First-principles data

Calculations on N substituting for C (next to 4 Si) in SnSi5C6 (C222) (1 in 12) with PBEsol+D3(BJ) (remark: doubtful: it includes the strain energy of another functional's geometry) yield a substitutional energy of -1.11 eV.
With SCAN, we obtain for an As_{N} center (6-fold site) in orthorhombic ordered Mg2.5Zn0.5N2 (Pmmn) (1/16 substitution) (remark: doubtful: it includes the strain energy of another functional's geometry) a substitutional energy of 1.92 eV.
With r2SCAN meta-GGA, we obtain for Si substituting for Ge (9-fold site) in CuCo2Ge2 (P2/c) (1 in 12) a substitutional energy of -0.45 eV.
With SOGGA, we obtain for a Sr_{Bi} center (6-fold site) in pilsenite (Bi4Te3) (1/16 substitution) a substitutional energy of -2.29 eV.
Calculations on a K_{Ba} center in tetragonal Ti2LaBaO5 (P4/mmm) (1/4 substitution) with r2SCAN+D3(BJ)+SOC yield a substitutional energy of 1.10 eV.
Calculations on a Cr_{Mo} center in orthorhombic MoWTi2Te8 (Pmm2) (1/4 substitution) with rVV10 yield a substitutional energy of 0.15 eV.
With PET-OMat-S (machine-learned potential), we obtain for Hf substituting for Zr (6-fold site) in Zr3AlN2 (P63/mmc) (1 in 24) a substitutional energy of 0.00 eV.
With BEEF-vdW, we obtain for a Li_{Ag} center in cubic ZnAg4La (F-43m) (1/16 substitution) (remark: doubtful: it includes the strain energy of another functional's geometry) a substitutional energy of -0.43 eV.
With HSE06 hybrid DFT, we obtain for a Mn_{Cr} center in orthorhombic CrScO4 (Cmcm) (1/6 substitution) (remark: doubtful: it includes the strain energy of another functional's geometry) a substitutional energy of 1.65 eV.
Calculations on a Br_{Se} center in trigonal VW3S7Se (P3m1) (1/4 substitution) with HSE06+D3(BJ) (remark: doubtful: it includes the strain energy of another functional's geometry) yield a substitutional energy of 1.00 eV.
Calculations on Co substituting for Ni in Ni3ZnSi2 (P6/mmm) (1 in 18) with DFT (PBEsol) yield a substitutional energy of 0.16 eV.
With MACE-MPA-0 (machine-learned potential), we obtain for Sr substituting for Ba in Ba2BiTaO6 (R-3) (1 in 8) a substitutional energy of 0.08 eV.
With DFT (PBEsol), we obtain for a Ga_{Zn} center in tetragonal ZnBeSi2P4 (I-4) (1/4 substitution) a substitutional energy of 0.61 eV.
With r2SCAN meta-GGA, we obtain for an Al_{Nb} center in triclinic niobia (P-1) (1/8 substitution) a substitutional energy of 4.19 eV.
With SCAN, we obtain for a Sb_{Sn} center (next to 6 S) in monoclinic PtSn3S7Se (Cm) (1/6 substitution) (remark: doubtful: it includes the strain energy of another functional's geometry) a substitutional energy of 1.25 eV.
Calculations on an Au_{Pt} center in orthorhombic Ni5PtMn2 (Pbam) (1/4 substitution) with DFT (PBEsol) yield a substitutional energy of 0.72 eV.
With HSE06 hybrid DFT, we obtain for a Pb_{Sb} center (next to 1 Au, 2 Pd and 1 Sb) in rhombohedral AuPd3Sb8 (R-3) (1/16 substitution) a substitutional energy of 0.42 eV.
Calculations on Nb substituting for Pd (next to 9 Pd and 5 Ti) in Ti3Pd5 (P4/mmm) (1 in 20) with r2SCAN+SOC (remark: doubtful: it includes the strain energy of another functional's geometry) yield a substitutional energy of 2.06 eV.
With r2SCAN meta-GGA, we obtain for an As_{P} center (site 3 of 3) in rhombohedral Al3Ga4P7 (R3) (1/21 substitution) a substitutional energy of 0.17 eV.
Calculations on In substituting for Ti (site 1 of 6) in Ti5O9 (P-1) (1 in 10) with DFT (PBEsol) yield a substitutional energy of 4.10 eV.
Calculations on a Ti_{In} center (site 1 of 4) in rhombohedral Al3In4PAs6 (R3m) (1/12 substitution) with r2SCAN meta-GGA yield a substitutional energy of 0.07 eV.
With DFT (PBEsol), we obtain for an Au_{Pd} center (site 2 of 4) in tetragonal Pd9V2Y (P4/mmm) (1/18 substitution) a substitutional energy of 0.27 eV.
With HSE06 hybrid DFT, we obtain for a Ni_{Pd} center in cubic InCuPdHf (F-43m) (1/8 substitution) a substitutional energy of 0.82 eV.
Calculations on a W_{Cd} center in wurtzite-stannite CdCu2SiS4 (1/4 substitution) with HSE06 hybrid DFT yield a substitutional energy of 4.20 eV.
With AM05, we obtain for a Pd_{Ti} center in tetragonal Al2Ti (I4_1/amd) (1/8 substitution) (remark: doubtful: it includes the strain energy of another functional's geometry) a substitutional energy of 0.11 eV.
With r2SCAN+rVV10, we obtain for Mn substituting for Ge in Ni2Ge (P63/mmc) (1 in 12) (remark: doubtful: it includes the strain energy of another functional's geometry) a substitutional energy of 0.39 eV.
Calculations on a P_{O} center in monoclinic Sn2OF5 (C2/m) (1/4 substitution) with HSE06 hybrid DFT (remark: doubtful: it includes the strain energy of another functional's geometry) yield a substitutional energy of 5.17 eV.
With DFT (PBEsol), we obtain for a Pt_{Ti} center in GaTi2C MAX phase (1/16 substitution) a substitutional energy of 2.12 eV.
Calculations on an In_{Ga} center (site 1 of 2) in tetragonal Al2Ga4P3As3 (P-4m2) (1/16 substitution) with HSE06 hybrid DFT yield a substitutional energy of 0.44 eV.
Calculations on Co substituting for Fe in RbFe2Te3 (C2221) (1 in 8) with DFT (PBEsol) (remark: doubtful: it relaxed to a cell whose proportions differ from the given one's by over 8%) yield a substitutional energy of 0.09 eV.
With GAM, we obtain for a P_{O} center in alpha-plumbic oxide (Pbcn) (1/16 substitution) a substitutional energy of 1.15 eV.
With r2SCAN meta-GGA, we obtain for an O_{N} center (site 5 of 5) in orthorhombic Zr2Hf6CN7 (Pmmm) (1/14 substitution) a substitutional energy of -1.02 eV.